Simulation summary

La4Ti3O12 (R-3) (+2.25% biaxial strain parallel to (0001)) was studied in PET-OMAD-S (machine-learned potential) (remark: doubtful: the cells may differ in a second way, such as a distortion that only some of them made, so their differences needn't come from the stated change), where its strain energy Es equals 32.91 meV per atom and its ⟨σ∥⟩ (tension positive) equals 2.059 GPa. TeP2O6F2 (P-3) (-0.5% biaxial strain parallel to (0001)) was studied in r2SCAN+D3(BJ), where its strain energy Es equals 0.111 meV per atom and its ⟨σ∥⟩ (tension positive) equals -0.251 GPa. wurtzite GaN (+3% (11-20) biaxial strain, out-of-plane dimension fixed) was studied in AM05, where its strain energy Es equals 26.21 meV per atom and its ⟨σ∥⟩ (tension positive) equals 11.97 GPa. Within DFT (PBEsol), MgWS4 (P2/c) (-4.5% (100) biaxial strain, out-of-plane dimension fixed) is found to have a strain energy Es of 46.67 meV per atom and a ⟨σ∥⟩ (tension positive) of -9.157 GPa. Sn3Pb5O12 (P1) (+1% biaxial strain in the (001) plane) was studied in DFT (PBEsol), where its strain energy Es equals 1.549 meV per atom and its ⟨σ∥⟩ (tension positive) equals 1.664 GPa. C54 RuAl2 (+0.5% biaxial strain parallel to (100)) was studied in MACE-MPA-0 (machine-learned potential), where its strain energy Es equals 0.803 meV per atom and its ⟨σ∥⟩ (tension positive) equals 1.843 GPa. Ga3AlPAs3 (R3m) (+2.4% biaxial strain in the (11-20) plane, other dimensions held) was studied in r2SCAN meta-GGA, where its strain energy Es equals 14.34 meV per atom and its ⟨σ∥⟩ (tension positive) equals 4.100 GPa. MgBeGe2P4 (I-4) (-3.6% (001) biaxial strain, out-of-plane dimension fixed) was studied in CHGNet 0.3.0+D3(BJ) (machine-learned potential), where its strain energy Es equals 24.80 meV per atom and its ⟨σ∥⟩ (tension positive) equals -6.030 GPa. Ga2NP (R3m) (+3% biaxial strain parallel to (0001)) was studied in HSE06 hybrid DFT, where its strain energy Es equals 22.02 meV per atom and its ⟨σ∥⟩ (tension positive) equals 6.720 GPa. Within DFT (PBEsol), chalcostibite CuSbS2 (Pnma) (+3.6% strain applied along the [100] axis) is found to have a strain energy Es of 7.518 meV per atom and a uniaxial tensile stress (negative in compression) of 3.305 GPa. Within r2SCAN meta-GGA, BeZnTe2 (P-4m2) (+0.8% strain applied along the [110] axis) is found to have a strain energy Es of 0.139 meV per atom and a uniaxial tensile stress (negative in compression) of 0.460 GPa. wurtzite CdSe (uniaxially strained by -2.25% along [11-20], zero transverse strain) was studied in bond-order (force field), where its strain energy Es equals 3.937 meV per atom and its uniaxial tensile stress (negative in compression) equals -2.168 GPa.